Calculated properties

## Er3GaS6 (Cmc2_1), 600 K
r2SCAN meta-GGA results
size of cubic forces relative to harmonic forces in per cent for classical thermal motion: 25
percentage of the inverse lifetime of heat-carrying phonons due to four-phonon collisions: 10
coherences' conductivity κC as a percentage of total lattice thermal conductivity: 16

## BaNiNpO6 (C2), 300 K
r²SCAN+U results
size of cubic forces relative to harmonic forces in per cent for classical thermal motion: 15
percentage of the inverse lifetime of heat-carrying phonons due to four-phonon collisions: 7
coherences' conductivity κC as a percentage of total lattice thermal conductivity: 6

## BaNbF7 (P21/m), at 300 K
r2SCAN meta-GGA results
size of cubic forces relative to harmonic forces in per cent for classical thermal motion: 17
percentage of the inverse lifetime of heat-carrying phonons due to four-phonon collisions: 34
coherences' conductivity κC as a percentage of total lattice thermal conductivity: 41

## AlCr4CuTe8 (F-43m), 300 K
r²SCAN+rVV10 results
size of cubic forces relative to harmonic forces in per cent for classical thermal motion: 19
percentage of the inverse lifetime of heat-carrying phonons due to four-phonon collisions: 7
coherences' conductivity κC as a percentage of total lattice thermal conductivity: 1

## orthorhombic AlGdO3, 300 K
r2SCAN meta-GGA results
size of cubic forces relative to harmonic forces in per cent for classical thermal motion: 12
percentage of the inverse lifetime of heat-carrying phonons due to four-phonon collisions: 5
coherences' conductivity κC as a percentage of total lattice thermal conductivity: 7

## AgGaSe4Zn2 (Pm), 300 K
r2SCAN meta-GGA results
size of cubic forces relative to harmonic forces in per cent for classical thermal motion: 22
percentage of the inverse lifetime of heat-carrying phonons due to four-phonon collisions: 23
coherences' conductivity κC as a percentage of total lattice thermal conductivity: 8

## Ba3CoNb2O9 (P-3m1), 600 K
r²SCAN+U results
size of cubic forces relative to harmonic forces in per cent for classical thermal motion: 21
percentage of the inverse lifetime of heat-carrying phonons due to four-phonon collisions: 12
coherences' conductivity κC as a percentage of total lattice thermal conductivity: 26

## CaV2O5 (Pmmn), at 300 K
r²SCAN+U results
size of cubic forces relative to harmonic forces in per cent for classical thermal motion: 15
percentage of the inverse lifetime of heat-carrying phonons due to four-phonon collisions: 7
coherences' conductivity κC as a percentage of total lattice thermal conductivity: 5

## MoO5Y2 (Pnma), 600 K
r²SCAN+U results
size of cubic forces relative to harmonic forces in per cent for classical thermal motion: 17
percentage of the inverse lifetime of heat-carrying phonons due to four-phonon collisions: 6
coherences' conductivity κC as a percentage of total lattice thermal conductivity: 19

## CaF4Pd (I4/mcm), 300 K
r2SCAN meta-GGA results
size of cubic forces relative to harmonic forces in per cent for classical thermal motion: 20
percentage of the inverse lifetime of heat-carrying phonons due to four-phonon collisions: 6
coherences' conductivity κC as a percentage of total lattice thermal conductivity: 7

## IrMgO6Rh2 (R3), 600 K
r2SCAN meta-GGA results
size of cubic forces relative to harmonic forces in per cent for classical thermal motion: 19
percentage of the inverse lifetime of heat-carrying phonons due to four-phonon collisions: 5
coherences' conductivity κC as a percentage of total lattice thermal conductivity: 3

## CdCu2S2Se2Si (Fmm2), 600 K
r2SCAN meta-GGA results
size of cubic forces relative to harmonic forces in per cent for classical thermal motion: 29
percentage of the inverse lifetime of heat-carrying phonons due to four-phonon collisions: 29
coherences' conductivity κC as a percentage of total lattice thermal conductivity: 10